DFT results

[r2SCAN meta-GGA] nickel monosilicide [Pnma], substitutional potassium impurity at the silicon site, Δμ_i ≤ 0 and vacancy E_f ≥ 0 as the only bounds on the rich limits, no limits from other compounds (remark: not checked against measurements): heat of solution of bulk potassium at the Ni-rich limit = 3.68 eV, heat of solution of bulk potassium at the Si-rich limit = 4.63 eV
[HISS] Te on Si's site near the interface of pseudomorphic Si0.75Ge0.25 on Si(001), depth 2.1 Å in Si0.75Ge0.25 from interface 1, 4 Si nearest neighbours (remark: one site in one model; includes a wider rearrangement of the stack; the same calculation in HSE06 missed its lab check): defect transition level (+2/+1) above E_V of Si0.75Ge0.25 = 0.75 eV, defect transition level (+1/0) above E_V of Si0.75Ge0.25 = 1.00 eV
[RPBE on rescaled r2SCAN geometries] an extra Cl atom in amorphous Ta4N, in one cell, at the highest saddle of the easiest endless path, with nearby atoms Ta 2.30, Ta 2.30, Ta 2.41, Ta 2.51, Ta 2.79, Ta 2.80 Å away, without zero-point energy (remark: not checked against measurements; for H in metallic glasses such barriers are mostly above the measured ones; a learned potential made the glass): per-atom permeation barrier relative to gaseous Cl2 = 3.39 eV
[r2SCAN on HSE06 geometries] monoclinic hafnia, niobium–calcium defect pair (Nb_Hf–Ca_Hf), charge -2, spin 1/2, about C1 symmetry, nucleus: Nb with 7 O at 1.95 to 2.27 Å, part of the defect and with the most spin (remark: transition-metal guests' couplings missed their lab check; much of the isotropic part may be the PAW potential's error; the PAW potential put a test molecule's isotropic part far off; the orbital term is left out, and may be large; in a test radical the isotropic part was over 25% off the all-electron value): ⁹³Nb isotropic hyperfine coupling constant = -276 MHz
[RPBE//r2SCAN+rVV10] fluorinated anatase TiO2(101), with 10.3 F per nm², reaction Ti* + 4 F* + 4 H2(g) → Ti vacancy + TiH4(g) + 4 HF(g) at a top Ti atom (originally bonded to 4 O and 2 F), 1.16 nm² cell (remark: r2SCAN+rVV10 missed its lab check on which materials etch): overall reaction energy, normalized per atom removed = 9.91 eV
[ωB97M-V//r2SCAN+rVV10] GaF3 (01-12) facet at its site of sixfold coordination, reaction Ga(C2H5)3* → Ga vacancy + Ga(C2H5)3(g) at a top Ga atom (originally bonded to 6 F), 2.01 nm² surface cell (remark: not checked against measurements; a state may be metastable): desorption energy of the volatile etch product = 2.91 eV
[r2SCAN on HSE06 geometries] 4H-SiC [P63mc], Al on Si's site next to interstitial F, 4H polytype, charge -1, spin 1/2, on the hexagonal site of Si, about C1 symmetry, nucleus: C with 3 Si at 1.85 to 1.87 Å and 1 Al at 1.94 Å, 3.4 Å from the atom with the most spin (remark: this charge is never the stable one): atomic spin population (Voronoi partitioning) = 0.036 electrons
[LAK on r2SCAN geometries] amorphous In-Ga-Zn-O (In:Ga:Zn = 3:1:1), In atom (neighbours O at 2.10, 2.16, 2.21, 2.33 and 2.41 Å; H at 1.93 Å; nearest metal Zn at 2.85 Å; 1.93 Å from the defect) at an O vacancy holding one H (charge 0; as H on metal; the missing O was bonded to 2 In and 1 Zn; nearest metals In at 1.9 Å, Zn at 2.0 Å, In at 2.5 Å, Ga at 3.3 Å and In at 3.5 Å) (remark: not checked against measurements; a learned potential made the glass; it may ionize in a larger cell; the isotropic part lacks core polarization; this form is never the stable one in HSE06): isotropic hyperfine constant A_iso of ¹¹⁵In = 201 MHz, A_min(¹¹⁵In) (hyperfine principal value of smallest magnitude) = 190 MHz, middle eigenvalue of the In-115 hyperfine matrix (ordered by magnitude) = 191 MHz, principal value of A(¹¹⁵In) with the largest magnitude = 223 MHz